Calculated properties

Compound & Space group & Theory & Fermi-level density of states [per eV per atom] \\
\hline
MgAu8Ga2 & P-1 & r2SCAN & 0.22 \\